Task: estimate the r2SCAN result for Cd4Be3Si3O12Te (P-43n, no. 218).
Answer: elastic constant C11 168 GPa, elastic constant C12 98.0 GPa and elastic constant C44 51.0 GPa

Q: What does r2SCAN give for RbPb2F5 (Immm)?
A: The conduction-band density-of-states effective mass is 1.1 m₀, the effective density of states at the conduction band edge at 300 K is 2.8e+19 cm⁻³, the gap to the next-higher conduction band is 0.94 eV, the hole effective mass is 4.7 m₀, the hole density-of-states effective mass is 11 m₀ and the effective DOS N_v (T = 300 K) is 8.7e+20 cm⁻³.

Q: What does r²SCAN + spin-orbit coupling give for Rb2NaSnOF5 (I4mm, no. 107)?
A: The valence-band spin splitting is 0.00 meV and the conduction-band spin splitting Δ_c is 0.00 meV.

Q: What does r2SCAN give for MnNiPd2 (I4/mmm, no. 139)?
A: The max. atomic-sphere spin moment m_s is 4.07 Bohr magnetons.